crystal	symmetry	system	theory	remark	result
ordered In₀.₂₅Ga₀.₇₅N	P3m1	point defect Ge_Ga (site 2 of 3), with 16.7% germanium	DFT (PBEsol)	-	theoretical gap between filled and empty levels 0.000 eV
SnSiGe2	I-42d	neutral Si vacancy, under -3% of biaxial strain in the (001) plane, 32-atom cell	DFT (PBE)	-	theoretical gap between filled and empty levels 0.000 eV
ordered Sc₀.₂₅Ga₀.₂₅Al₀.₅N	Pm	point defect C_N (next to 3 Al and 1 Sc), biaxial ε∥ = +3% in (010) ∥ {11-20}_hex of the parent lattice, 1 of every 16	PBE0	-	theoretical gap between filled and empty levels 2.674 eV; net spin moment of the cell 1 μB; largest spin moment on one atom 0.436 μB
Cu₂O	P4₂/nnm	point defect F_O, +1.2% equibiaxial strain parallel to (001), F doping level 12.5%	DFT (PBEsol)	-	theoretical gap between filled and empty levels 0.000 eV
ordered InTe₀.₅Se₀.₂₅S₀.₂₅	P3m1	neutral point defect S_Se, 32-atom host supercell	PBE+D3(BJ)	-	theoretical gap between filled and empty levels 0.181 eV
TaNb5AsP5	Cm	-	DFT (PBEsol)	-	theoretical gap between filled and empty levels 0.000 eV
ordered CdSe₀.₅Te₀.₅	P3m1	point defect Sb_Te, 1/9 substitution	PBE+D3(BJ)	-	theoretical gap between filled and empty levels 0.000 eV
vacancy-ordered double perovskite Cs₂SnI₆	-	point defect Te_I, 1/24 substitution	PBE+D3(BJ)	doubtful: the moment doesn't fit the electron count, so bands are partly filled on this k-mesh	theoretical gap between filled and empty levels 0.000 eV